Relaxed structures from a DFT study of an As dangling bond (backed by one Al, one Ga and one In) near the interface of Al2O3 on As-terminated In0.5Ga0.5As(001)

They can include metastable forms and reference structures, such as a clean host or a free molecule. Learned potentials proposed many of the starting structures, and made any amorphous part.

A reaction's end (Al58As56Ga24H5In24O82, net moment 1 μB), relaxed in r2SCAN:
249
Lattice="11.849 0 0 0 11.7451 0 -0.5169 -0.4714 31.2563" pbc="T T T"
As 3.523 3.548 0.148
As 8.213 7.588 0.267
As 7.944 1.357 0.392
As 1.969 1.585 0.372
As 10.685 4.658 0.386
As 0.751 6.263 0.463
As 3.659 9.492 0.587
As 9.773 9.457 0.68
H 8.82 2.474 0.905
In 5.81 2.797 1.491
In 5.892 8.507 1.478
In 11.798 2.713 1.773
Ga 2.733 5.285 1.789
Ga 3.031 11.528 1.763
Ga 9.094 5.795 1.877
In 0.046 8.386 1.869
Ga 8.783 11.361 1.956
As 7.474 4.224 3.038
As 4.247 6.942 3.001
As 4.418 1.241 3.2
As 10.241 1.15 3.239
As 1.53 10.076 3.206
As 7.315 9.914 3.281
As 1.477 4.005 3.449
As 10.254 7.158 3.511
Ga 2.927 8.489 4.548
Ga 8.784 2.694 4.586
In 5.816 5.575 4.607
Ga 2.977 2.589 4.741
Ga 8.749 8.574 4.807
In -0.062 11.434 4.778
In 5.838 11.47 4.765
In -0.063 5.564 4.876
As 7.459 1.245 6.137
As 4.205 9.966 6.137
As 1.56 1.167 6.2
As 4.283 4.124 6.173
As 10.091 4.097 6.192
As 1.574 7.124 6.157
As 7.36 7.054 6.162
As 10.135 10.034 6.233
In -0.082 2.656 7.622
Ga 2.897 5.62 7.602
Ga 8.738 5.617 7.634
Ga 8.796 11.541 7.644
In 5.859 2.669 7.662
In -0.078 8.544 7.654
In 5.81 8.553 7.652
Ga 2.88 11.434 7.659
As 4.237 1.194 9.113
As 10.155 1.231 9.109
As 1.492 4.185 9.061
As 7.398 4.184 9.139
As 4.21 7.076 9.102
As 10.116 7.091 9.094
As 1.494 10.022 9.141
As 7.408 10.072 9.085
Ga 2.853 2.713 10.527
Ga 8.797 2.723 10.549
In -0.149 5.603 10.558
In 5.769 5.636 10.612
Ga 2.846 8.52 10.576
Ga 8.765 8.614 10.561
In -0.109 11.515 10.587
In 5.842 11.51 10.622
As 1.451 1.317 12.005
As 7.428 1.325 12.04
As 1.42 7.083 12.023
As 7.364 7.155 12.018
As 4.243 9.975 12.015
As 10.136 4.129 12.068
As 4.171 4.153 12.074
As 10.13 10.083 12.055
Ga 2.85 11.523 13.316
Ga 8.712 5.646 13.413
Ga 8.82 -0.088 13.497
Ga 2.72 5.59 13.503
In -0.135 8.583 13.517
In -0.113 2.716 13.624
In 5.845 2.767 13.57
In 5.811 8.568 13.619
As 4.172 1.196 14.807
As 1.458 10.204 14.82
As 4.046 7.051 14.943
As 10.008 7.089 14.878
As 7.461 10.221 14.901
As 7.347 4.374 15.057
As 10.161 1.289 15.168
As 1.421 4.19 15.166
Ga 8.825 8.733 16.326
Ga 2.881 8.811 16.262
Ga 2.805 2.461 16.433
In 5.666 11.496 16.369
Ga 8.721 2.899 16.473
In 11.553 5.743 16.496
In 5.556 5.676 16.601
In -0.059 11.463 16.635
As 0.788 7.933 17.507
As 6.605 7.953 17.506
H 8.431 0.315 17.77
As 2.136 0.539 17.82
As 7.323 1.35 17.768
As 4.555 3.487 17.792
As 10.673 9.416 17.944
As 4.675 9.572 17.852
As 9.95 4.534 18.246
H 1.122 7.648 18.959
Al 2.975 4.012 19.424
O 9.606 -0.218 19.734
O 1.371 4.717 19.717
Al -0.198 3.79 19.846
O 6.856 5.945 19.831
O -0.026 2.004 19.943
Al 6.896 7.9 19.905
Al 8.609 5.766 19.983
Al 1.551 1.105 20.087
Al 7.441 1.793 20.19
O 6.919 9.678 20.167
O 4.524 0.434 20.293
O 8.742 7.545 20.409
Al 10.382 1.091 20.488
O 9.108 2.373 20.518
O 3.784 5.238 20.529
Al 8.316 10.723 20.514
O 2.711 2.563 20.639
Al 5.615 10.892 20.617
Al 4.486 2.055 20.716
O 6.098 2.867 20.693
Al 5.442 5.812 20.869
O 7.116 0.221 20.96
Al 2.085 5.921 20.997
O 5.419 7.582 21.062
O 1.113 -0.047 21.306
O 2.592 7.598 21.373
O 0.334 6.47 21.533
O 11.111 3.912 21.569
O 8.718 5.02 21.617
Al 9.811 8.318 21.667
O -0.35 8.976 21.841
O 9.089 9.945 21.898
Al 9.296 3.373 22.007
Al 4.106 8.389 21.977
O 4.697 10.108 21.987
O 10.477 0.788 22.27
O 6.205 5.201 22.396
Al 1.034 7.921 22.356
Al 0.603 10.476 22.386
O 4.394 2.748 22.462
Al 6.155 3.402 22.45
O 1.934 4.847 22.456
Al 0.129 5.079 22.578
O 7.762 2.614 22.655
Al 2.69 3.29 22.695
Al 7.892 5.969 22.931
O 9.274 7.233 22.995
O 1.884 9.458 23.024
Al 9.692 10.939 23.239
Al 11.388 1.916 23.305
O 1.213 2.511 23.261
Al 4.747 11.063 23.547
O 10.056 3.045 23.659
O 4.069 7.778 23.679
O 5.845 0.827 23.759
O 11.376 10.807 23.852
O 1.187 7.325 24.035
O 8.451 0.15 24.055
O 3.492 0.601 24.071
Al 7.404 1.589 24.067
O 11.351 5.248 24.25
O 7.064 7.167 24.162
O 6.097 3.21 24.306
O 6.097 10.105 24.332
Al 4.593 2.032 24.435
O 8.268 4.926 24.411
Al 2.541 8.601 24.521
O 9.01 9.546 24.516
O 3.205 3.409 24.575
Al 8.759 7.821 24.606
Al 5.376 7.241 24.73
O 3.705 10.043 24.81
Al 9.917 4.331 24.877
O -0.052 1.499 24.986
Al 7.665 10.552 24.952
Al 1.485 2.521 25.139
Al 6.656 4.646 25.159
O 5.121 5.545 25.264
Al 0.784 6.062 25.263
Al -0.17 -0.171 25.416
Al 2.97 -0.203 25.627
Al 3.579 4.72 25.799
O 2.464 6.018 25.832
O 7.774 1.7 25.918
Al 5.271 9.928 25.936
O 9.465 7.105 25.989
O 0.924 3.884 26.105
O 1.301 10.9 26.05
O 2.43 1.431 26.183
O 5.332 8.177 26.232
O 4.889 2.12 26.28
O 2.152 8.554 26.268
O 9.804 3.499 26.435
O 10.294 0.148 26.513
Al 9.431 1.73 26.636
O 7.058 10.325 26.58
O 6.777 4.135 26.816
O 0.259 6.782 26.808
O 4.394 11.233 26.79
Al 6.472 2.386 26.937
Al 10.586 7.623 27.197
O 11.115 9.338 27.274
O 3.33 3.98 27.449
Al 2.113 7.075 27.369
Al 1.102 9.631 27.352
Al 3.405 2.167 27.474
Al 1.139 3.821 27.865
O 3.81 6.658 27.991
Al 5.206 7.701 27.953
Al 10.545 10.893 28.008
Al 9.66 3.796 28.298
Al 7.608 10.117 28.254
O 9.241 2.035 28.395
Al 6.684 4.913 28.404
O 6.568 6.657 28.389
Al 4.686 -0.412 28.55
O 1.712 2.195 28.455
O 8.312 8.577 28.465
O 11.343 4.202 28.592
O 1.633 5.479 28.624
O 1.755 8.509 28.637
O 0.32 11.215 28.57
O 6.745 2.216 28.679
O 4.706 9.256 28.675
O 8.965 11.211 28.709
O 4.326 1.418 28.82
O 8.422 4.988 28.775
O 10.328 6.847 28.802
O 6.467 -0.423 28.955
Al 3.57 5.209 29.037
O 2.904 11.077 29.04
Al 8.404 6.925 29.054
Al 1.551 0.563 29.242
Al 7.895 0.9 29.232
O 5.23 4.294 29.195
Al -0.098 5.812 29.295
Al 3.08 9.336 29.507
Al 5.287 2.591 29.787
H 9.496 9.399 30.507
O 3.704 5.898 30.645
H 3.052 6.55 30.925

A reaction's end (Al58As56Ga24H5In24O82, net moment 1 μB), relaxed in r2SCAN:
249
Lattice="11.849 0 0 0 11.7451 0 -0.5169 -0.4714 31.2563" pbc="T T T"
H 4.494 5.986 0.136
As 3.648 3.518 0.199
As 8.005 1.915 0.329
As 8.18 7.63 0.259
As 1.935 1.558 0.369
As 10.653 4.684 0.366
As 0.741 6.304 0.485
As 3.652 9.447 0.575
As 9.68 9.575 0.644
In 5.915 8.608 1.568
In 11.732 2.718 1.721
In 5.777 2.77 1.691
Ga 8.568 11.62 1.713
Ga 2.699 5.282 1.847
In 11.788 8.444 1.847
Ga 2.933 11.484 1.757
Ga 9.05 5.815 1.851
As 4.238 6.974 3.027
As 7.444 4.287 3.097
As 4.332 1.17 3.242
As 10.146 1.18 3.152
As 7.353 10.049 3.246
As 1.472 10.064 3.212
As 1.426 3.978 3.435
As 10.212 7.166 3.499
Ga 8.773 2.729 4.576
Ga 2.9 8.513 4.566
In 5.792 5.622 4.657
In 11.707 11.484 4.713
Ga 2.931 2.588 4.76
Ga 8.741 8.627 4.78
In 5.818 11.469 4.805
In 11.763 5.581 4.862
As 7.443 1.273 6.137
As 1.498 1.169 6.19
As 4.25 4.133 6.176
As 10.075 4.123 6.195
As 1.549 7.131 6.159
As 7.349 7.119 6.167
As 4.177 9.977 6.164
As 10.12 10.067 6.225
In -0.107 2.679 7.628
Ga 2.869 5.628 7.61
Ga 8.725 5.655 7.627
In -0.099 8.566 7.647
Ga 8.771 11.564 7.644
In 5.839 2.688 7.665
In 5.79 8.577 7.679
Ga 2.845 11.457 7.66
As 4.212 1.215 9.113
As 10.136 1.247 9.113
As 1.472 4.195 9.072
As 7.384 4.21 9.131
As 4.19 7.082 9.108
As 10.101 7.117 9.098
As 1.474 10.034 9.144
As 7.396 10.096 9.099
Ga 2.84 2.729 10.536
Ga 8.78 2.743 10.546
In -0.167 5.622 10.559
In 5.757 5.649 10.617
Ga 2.83 8.532 10.579
Ga 8.753 8.633 10.57
In -0.126 11.53 10.589
In 5.821 11.532 10.623
As 1.441 1.325 12.009
As 7.415 1.341 12.041
As 1.408 7.093 12.028
As 7.353 7.166 12.023
As 4.231 9.984 12.015
As 10.124 4.143 12.07
As 4.163 4.165 12.083
As 10.121 10.097 12.065
Ga 2.841 11.531 13.319
Ga 8.704 5.657 13.416
Ga 8.811 -0.073 13.498
Ga 2.714 5.603 13.507
In -0.141 8.594 13.522
In -0.119 2.728 13.622
In 5.839 2.779 13.575
In 5.8 8.578 13.62
As 4.171 1.2 14.808
As 1.457 10.208 14.829
As 10.004 7.096 14.882
As 7.456 10.228 14.901
As 4.04 7.059 14.951
As 7.348 4.38 15.063
As 10.16 1.297 15.167
As 1.42 4.196 15.167
Ga 8.822 8.741 16.326
Ga 2.878 8.816 16.274
In 5.664 -0.244 16.372
Ga 2.806 2.467 16.431
Ga 8.726 2.902 16.471
In 11.554 5.748 16.495
In 5.557 5.68 16.602
In -0.061 11.47 16.636
As 0.785 7.937 17.512
As 6.606 7.954 17.506
H 8.438 0.312 17.756
As 2.14 0.545 17.816
As 7.332 1.35 17.765
As 4.564 3.481 17.792
As 10.67 9.423 17.946
As 4.681 9.575 17.861
As 9.966 4.527 18.247
H 1.115 7.649 18.963
Al 2.988 4.004 19.425
O 9.617 -0.22 19.734
O 1.385 4.711 19.723
Al -0.183 3.784 19.848
O 6.871 5.934 19.824
O -0.009 1.998 19.948
Al 6.912 7.889 19.901
Al 8.624 5.753 19.977
Al 1.567 1.098 20.086
Al 7.461 1.784 20.184
O 6.936 9.666 20.166
O 4.535 0.427 20.286
O 8.758 7.531 20.406
Al 10.399 1.085 20.488
O 9.128 2.367 20.515
O 3.801 5.225 20.532
Al 8.33 10.713 20.511
O 2.724 2.556 20.649
Al 5.625 10.881 20.599
Al 4.506 2.05 20.703
O 6.118 2.861 20.686
O 7.128 0.212 20.95
Al 5.46 5.799 20.865
Al 2.103 5.907 21.005
O 5.436 7.569 21.06
O 1.133 -0.059 21.301
O 2.607 7.584 21.375
O 11.131 3.903 21.575
O 8.735 5.008 21.611
O 0.354 6.454 21.552
Al 9.833 8.303 21.658
O -0.327 8.962 21.839
O 9.111 9.928 21.889
Al 9.318 3.364 22.005
Al 4.123 8.378 21.969
O 4.712 10.096 21.976
O 10.495 0.779 22.27
Al 6.176 3.391 22.443
O 6.227 5.191 22.393
Al 1.052 7.907 22.364
Al 0.628 10.463 22.379
O 4.416 2.73 22.456
O 1.959 4.829 22.463
O 7.784 2.602 22.646
Al 0.155 5.058 22.592
Al 2.705 3.262 22.678
Al 7.916 5.959 22.923
O 9.306 7.213 22.988
O 1.906 9.445 23.023
Al 9.72 10.92 23.227
Al 11.404 1.904 23.31
O 1.23 2.492 23.265
Al 4.771 11.043 23.537
O 5.87 0.805 23.736
O 10.076 3.038 23.661
O 4.091 7.769 23.673
O 11.402 10.795 23.843
O 8.469 0.117 24.034
Al 7.434 1.562 24.043
O 3.512 0.578 24.063
O 1.208 7.32 24.052
O 7.098 7.158 24.164
O 6.113 3.197 24.296
O 11.392 5.224 24.273
O 6.118 10.076 24.322
Al 4.618 2.006 24.409
O 8.288 4.916 24.405
Al 2.567 8.596 24.519
O 9.045 9.521 24.512
O 3.223 3.382 24.566
Al 8.806 7.796 24.604
Al 5.405 7.239 24.716
O 3.733 10.026 24.805
Al 9.935 4.324 24.883
Al 7.691 10.52 24.936
O -0.034 1.483 24.993
Al 1.515 2.493 25.145
Al 6.671 4.641 25.139
O 5.137 5.541 25.229
Al 0.807 6.065 25.281
Al -0.148 -0.191 25.41
Al 2.998 -0.224 25.623
Al 3.61 4.701 25.763
O 7.82 1.698 25.875
O 2.489 5.993 25.852
Al 5.3 9.907 25.934
O 9.541 7.067 25.967
O 1.325 10.873 26.032
O 0.969 3.838 26.141
O 2.456 1.403 26.193
O 4.921 2.052 26.244
O 5.342 8.153 26.235
O 2.182 8.539 26.27
O 9.828 3.491 26.438
O 10.315 0.119 26.508
Al 9.463 1.714 26.624
O 7.087 10.303 26.566
O 6.762 4.13 26.797
O 4.413 11.197 26.794
Al 6.501 2.369 26.873
O 0.305 6.748 26.861
Al 10.611 7.596 27.22
O 11.14 9.312 27.286
O 3.477 3.953 27.413
Al 2.149 7.074 27.37
Al 1.124 9.623 27.356
Al 3.466 2.137 27.462
Al 1.1 3.755 27.895
O 3.82 6.627 28.047
Al 5.226 7.676 27.956
Al 10.571 10.878 28.012
Al 7.645 10.094 28.242
Al 9.662 3.764 28.305
O 9.279 2.004 28.379
Al 6.697 4.864 28.409
O 6.566 6.612 28.395
O 8.327 8.533 28.415
O 1.773 2.183 28.468
O 0.364 11.196 28.543
Al 4.725 11.312 28.55
O 6.782 2.198 28.592
O 11.342 4.175 28.61
O 1.787 8.492 28.637
O 1.693 5.353 28.679
O 4.726 9.225 28.683
O 8.995 11.186 28.726
O 4.376 1.391 28.821
O 8.431 4.963 28.767
O 10.341 6.813 28.814
Al 3.595 5.076 28.939
O 6.5 11.29 28.937
O 2.939 11.067 29.044
Al 8.408 6.899 29.059
Al 1.585 0.544 29.247
Al 7.902 0.885 29.245
O 5.277 4.242 29.286
Al -0.082 5.777 29.324
Al 3.104 9.336 29.506
Al 5.413 2.476 29.813
H 9.541 9.337 30.458
O 3.801 6.033 30.584
H 3.255 6.807 30.882

A reaction's end (Al58As56Ga24H5In24O82, net moment 1 μB), relaxed in r2SCAN:
249
Lattice="11.849 0 0 0 11.7451 0 -0.5169 -0.4714 31.2563" pbc="T T T"
As 3.538 3.591 0.185
As 8.426 7.839 0.154
As 7.913 1.985 0.294
As 1.993 1.61 0.442
As 10.627 4.722 0.371
As 0.683 6.351 0.452
As 9.859 9.761 0.615
As 3.706 9.443 0.765
In 6.045 8.462 1.331
H 5.939 6.67 1.36
In 11.711 2.766 1.747
In 5.649 2.918 1.742
Ga 8.494 11.654 1.711
Ga 2.566 5.328 1.765
Ga 9.067 5.953 1.808
Ga 3.044 11.546 1.835
In -0.006 8.502 1.883
As 7.382 4.446 3.041
As 10.035 1.273 3.128
As 3.837 7.052 3.123
As 7.269 9.996 3.15
As 1.426 10.206 3.242
As 4.325 1.279 3.33
As 1.367 4.041 3.456
As 10.204 7.258 3.502
Ga 8.662 2.835 4.544
In 5.686 5.788 4.568
Ga 2.679 8.617 4.676
In 11.603 11.59 4.698
Ga 2.869 2.681 4.798
Ga 8.699 8.711 4.752
In 5.803 11.458 4.766
In 11.698 5.632 4.87
As 7.381 1.319 6.103
As 7.284 7.201 6.128
As 1.424 1.24 6.189
As 9.993 4.177 6.181
As 4.204 4.256 6.155
As 1.416 7.182 6.246
As 4.113 10.034 6.163
As 10.055 10.145 6.22
Ga 8.714 -0.107 7.637
In 11.671 2.744 7.628
In 5.777 2.754 7.62
Ga 2.816 5.698 7.631
Ga 8.639 5.712 7.6
Ga 2.78 11.52 7.649
In 5.733 8.636 7.675
In 11.638 8.646 7.693
As 4.155 1.283 9.084
As 10.083 1.302 9.115
As 1.415 4.252 9.07
As 7.321 4.255 9.112
As 4.146 7.143 9.116
As 10.006 7.163 9.102
As 1.419 10.097 9.143
As 7.341 10.159 9.089
Ga 2.786 2.78 10.528
Ga 8.728 2.799 10.538
In 11.624 5.684 10.55
In -0.174 -0.156 10.596
In 5.766 -0.145 10.605
In 5.711 5.695 10.615
Ga 2.78 8.592 10.575
Ga 8.681 8.685 10.575
As 1.403 1.374 12.011
As 7.372 1.389 12.03
As 1.363 7.143 12.016
As 7.305 7.207 12.03
As 4.191 10.041 11.999
As 4.122 4.205 12.075
As 10.083 4.189 12.058
As 10.076 10.137 12.057
Ga 2.808 -0.169 13.318
Ga 8.671 5.696 13.416
Ga 8.768 -0.034 13.491
Ga 2.674 5.648 13.494
In -0.183 8.635 13.521
In -0.157 2.781 13.619
In 5.806 2.823 13.576
In 5.757 8.636 13.613
As 4.151 1.231 14.804
As 1.429 10.241 14.818
As 4.006 7.108 14.932
As 9.976 7.126 14.884
As 7.421 10.268 14.902
As 7.33 4.413 15.062
As 10.131 1.33 15.153
As 1.395 4.237 15.157
Ga 8.789 8.771 16.321
Ga 2.856 8.857 16.275
In 5.638 -0.206 16.391
Ga 2.799 2.512 16.423
Ga 8.706 2.925 16.478
In 11.536 5.78 16.497
In -0.083 -0.24 16.624
In 5.526 5.724 16.574
As 0.763 7.973 17.507
As 6.591 7.973 17.513
As 4.581 3.529 17.744
H 8.435 0.329 17.759
As 2.13 0.567 17.784
As 7.329 1.368 17.788
As 10.645 9.459 17.93
As 4.67 9.594 17.868
As 9.997 4.518 18.258
H 1.087 7.685 18.96
Al 3.036 3.984 19.431
O 9.65 -0.213 19.746
O 1.432 4.7 19.745
O 6.908 5.925 19.831
Al -0.138 3.78 19.864
Al 6.947 7.877 19.907
O 0.027 1.996 19.962
Al 8.661 5.74 19.987
Al 1.608 1.096 20.073
Al 7.487 1.777 20.216
O 6.976 9.654 20.174
O 4.571 0.392 20.319
O 8.802 7.52 20.399
Al 10.439 1.083 20.507
O 9.16 2.359 20.541
O 3.847 5.202 20.549
Al 8.373 10.702 20.519
O 2.783 2.52 20.577
Al 5.672 10.862 20.635
O 6.119 2.827 20.725
Al 4.514 2.002 20.776
Al 5.501 5.783 20.877
O 7.171 0.196 20.975
Al 2.157 5.885 21.023
O 5.481 7.553 21.08
O 1.185 -0.064 21.295
O 2.661 7.564 21.389
O 11.174 3.898 21.593
O 8.769 4.995 21.622
O 0.406 6.439 21.573
Al 9.881 8.285 21.653
O -0.272 8.952 21.825
O 9.162 9.91 21.889
Al 9.362 3.358 22.029
Al 4.17 8.359 22
O 4.767 10.073 22.01
O 10.554 0.764 22.287
O 6.26 5.17 22.408
Al 1.107 7.906 22.358
Al 0.688 10.454 22.374
O 4.42 2.716 22.503
Al 6.198 3.373 22.477
O 2.012 4.835 22.502
Al 0.203 5.043 22.614
O 7.819 2.6 22.663
Al 2.76 3.304 22.84
Al 7.947 5.936 22.939
O 9.334 7.198 22.981
O 1.977 9.445 23.017
Al 9.778 10.895 23.227
Al 11.458 1.888 23.338
O 1.28 2.497 23.324
Al 4.816 11.022 23.569
O 5.917 0.793 23.747
O 10.13 3.027 23.686
O 4.135 7.748 23.705
O -0.395 10.744 23.845
O 8.518 0.086 24.021
Al 7.494 1.534 24.04
O 3.564 0.548 24.122
O 1.235 7.361 24.058
O 7.132 7.132 24.185
O 6.142 3.181 24.33
O -0.402 5.213 24.296
O 6.166 10.062 24.349
O 8.326 4.892 24.42
Al 4.665 1.974 24.465
Al 2.616 8.591 24.541
O 9.093 9.495 24.523
Al 8.845 7.773 24.602
O 3.279 3.354 24.653
Al 5.444 7.218 24.761
O 3.789 10 24.839
Al 9.982 4.32 24.914
Al 7.746 10.503 24.943
O 0.021 1.402 24.997
Al 1.549 2.418 25.222
Al 6.708 4.628 25.169
O 5.169 5.522 25.277
Al 0.809 6.142 25.276
Al -0.099 -0.269 25.426
Al 3.053 -0.273 25.683
O 2.46 5.91 25.848
O 7.903 1.685 25.852
Al 3.648 4.681 25.865
O 9.609 7.018 25.933
Al 5.363 9.886 25.967
O 1.378 10.803 26.062
O 0.979 3.704 26.231
O 2.511 1.338 26.262
O 4.973 1.987 26.286
O 5.42 8.139 26.283
O 2.264 8.465 26.302
O 10.375 0.086 26.53
O 9.879 3.475 26.464
Al 9.536 1.692 26.637
O 7.146 10.318 26.577
Al 6.571 2.33 26.84
O 6.805 4.097 26.823
O 0.318 6.768 26.863
O 4.437 11.105 26.885
Al 10.608 7.611 27.224
O 11.207 9.305 27.294
Al 2.186 6.97 27.408
Al 1.197 9.533 27.376
Al 3.523 2.077 27.536
O 3.52 3.894 27.499
Al 1.169 3.695 27.958
O 3.899 6.508 27.955
Al 5.249 7.612 27.995
Al 10.654 10.863 28.038
Al 7.732 10.026 28.23
Al 9.732 3.727 28.333
O 8.484 8.475 28.264
O 9.364 1.96 28.401
Al 6.756 4.837 28.44
O 6.865 2.041 28.52
O 1.849 2.119 28.545
O 6.622 6.588 28.453
O 1.713 5.367 28.638
O 0.425 11.169 28.615
Al 4.765 11.186 28.647
O -0.445 4.124 28.677
O 1.827 8.409 28.677
O 9.06 11.135 28.74
O 8.494 4.93 28.77
O 10.4 6.776 28.796
O 4.731 9.113 28.797
O 4.433 1.298 28.89
Al 3.667 5.066 29.047
Al 8.506 6.876 29.032
O 6.56 11.146 29.005
Al 7.976 0.807 29.248
O 2.993 10.966 29.199
Al 1.661 0.486 29.331
O 5.407 4.11 29.333
Al -0.016 5.771 29.28
Al 3.114 9.199 29.633
Al 5.574 2.347 29.778
H 9.823 9.581 30.471
O 3.653 5.91 30.575
H 4.38 5.811 31.202
